Computed values

[DFT-PBEsol] ordered Hf₀.₅Zr₀.₅GeO₄ [I4̄, tetragonal], phosphorus substitutional on oxygen (site 1 of 2), 1 in 16 (remark: doubtful): substitution energy E_sub = 6.87 eV
[vdW-DF-cx] rock-salt AlAs [Fm3̄m, cubic], silicon substitutional on arsenic, 1 in 27 (remark: doubtful: it includes the strain energy of another functional's geometry): substitution energy E_sub = 1.18 eV
[PET-MAD-S 1.6 (machine-learned potential)] ordered In₀.₅Ga₀.₂₅Al₀.₂₅Sb [Pmm2, orthorhombic], lead substitutional on indium, 1 in 8: substitution energy E_sub = 0.84 eV
[MACE-MPA-0 (machine-learned potential)] testibiopalladite (PdSbTe), cobalt substitutional on palladium, 1 in 8: substitution energy E_sub = 0.62 eV
[rev-vdW-DF2] Nb₂CP [P6₃/mmc, hexagonal], scandium substitutional on niobium, 1 in 16 (remark: doubtful: it includes the strain energy of another functional's geometry): substitution energy E_sub = -0.93 eV
[DFT-PBEsol] AgGaNBr [R3m], Si substituting for Ga, 1 in 7: substitution energy E_sub = -0.29 eV
[DFT-PBE] ordered Ge₀.₇₅Si₀.₂₅ [P1, triclinic], arsenic substitutional on germanium (site 1 of 9), 1 in 27 (remark: doubtful: it includes the strain energy of another functional's geometry): substitution energy E_sub = 0.50 eV
[DFT (LDA)] Mg2ZnO3 [P-3m1], Sb substituting for Mg, under +1.2% of biaxial strain in the (0001) plane ({111} on the underlying cubic axes), 1 in 8: substitution energy E_sub = 8.02 eV